DFT results

LAK on r2SCAN geometries run on amorphous In-Ga-Zn oxide (In:Ga:Zn = 1:4:1), O atom (bonded to 2 In and 2 Zn at 2.01 to 2.20 Å), defect-free, quenched sample 8 (remark: such values missed their lab check; a learned potential made the glass) finished: quadrupole coupling C_Q of ¹⁷O = 1.92 MHz
r²SCAN run on Ga-Zn-O in the amorphous phase (Ga:Zn at. ratio 1:2), O atom (bonded to 1 Ga and 2 Zn; 3.32 Å from the defect) at an O vacancy with one H 3.9 Å away (charge -1; as H on metal; the missing O was bonded to 4 Zn; the metals nearest to the vacant site are Zn at 1.6 Å, Zn at 1.8 Å, Zn at 1.9 Å, Zn at 2.1 Å and Zn at 2.9 Å) (remark: such values missed their lab check; a learned potential made the glass; it may ionize in a larger cell; metals trap two of the electrons, and in HSE06 such forms are almost never as stable as charge +1) finished: quadrupole coupling C_Q of ¹⁷O = 5.47 MHz, field-gradient asymmetry η = 0.77
LAK on r2SCAN geometries run on amorphous 2:1:2 indium-gallium-zinc oxide, O atom (bonded to 1 In, 1 Ga and 1 Zn; 3.58 Å from the defect) at an O vacancy (charge 0; the missing O was bonded to 2 In and 1 Ga; nearest metals In at 1.5 Å, In at 2.0 Å, Ga at 2.1 Å, Ga at 3.2 Å and Zn at 3.4 Å) (remark: such values missed their lab check; a learned potential made the glass) finished: quadrupole coupling C_Q of ¹⁷O = -3.31 MHz
r2SCAN with semicore states run on In-Ga-O in the amorphous phase (In:Ga at. ratio 2:1), O atom (bonded to 1 In and 2 Ga at 1.95 to 2.28 Å), defect-free, quenched sample 3 (remark: such values missed their lab check; a learned potential made the glass) finished: quadrupole coupling C_Q of ¹⁷O = -4.65 MHz
LAK on r2SCAN geometries run on Ga-Zn-O in the amorphous phase (Ga:Zn at. ratio 1:1), O atom (bonded to 1 Ga and 2 Zn; 2.91 Å from the defect) at an O vacancy (charge +2; the missing O was bonded to 2 Ga and 1 Zn; nearest metals Zn at 1.8 Å, Ga at 2.0 Å, Ga at 2.4 Å, Ga at 3.0 Å and Zn at 3.2 Å) (remark: such values missed their lab check; a learned potential made the glass) finished: quadrupole coupling C_Q of ¹⁷O = 5.48 MHz
LAK on r2SCAN geometries run on amorphous In-Ga-Zn oxide (In:Ga:Zn = 1:3:2), O atom (bonded to 2 In, 1 Ga and 1 Zn; to 2 Ga and 1 Zn without the defect; 2.53 Å from the defect) at interstitial H (charge -1; as H on metal; nearest metals Ga at 1.6 Å, Zn at 1.8 Å, Ga at 3.1 Å, In at 3.2 Å and Ga at 3.3 Å) (remark: such values missed their lab check; a learned potential made the glass; usually not the lowest form at this charge) finished: quadrupole coupling C_Q of ¹⁷O = 2.57 MHz
LAK on r2SCAN geometries run on amorphous 2:3:1 indium-gallium-zinc oxide, O atom (bonded to 3 Ga at 1.84 to 2.32 Å), defect-free, quenched sample 4 (remark: such values missed their lab check; a learned potential made the glass) finished: quadrupole coupling C_Q of ¹⁷O = 4.77 MHz
LAK on r2SCAN geometries run on In-Zn-O in the amorphous phase (In:Zn at. ratio 2:1), O atom (bonded to 3 In and 1 Zn; to 4 In without the defect; 3.33 Å from the defect) at an O vacancy holding one H (charge -1; as H on metal; the missing O was bonded to 3 In; nearest metals In at 1.9 Å, In at 2.0 Å, In at 2.7 Å, Zn at 3.0 Å and Zn at 3.1 Å) (remark: such values missed their lab check; a learned potential made the glass; it may ionize in a larger cell; metals trap two of the electrons, and in HSE06 such forms are almost never as stable as charge +1) finished: quadrupole coupling C_Q of ¹⁷O = 2.63 MHz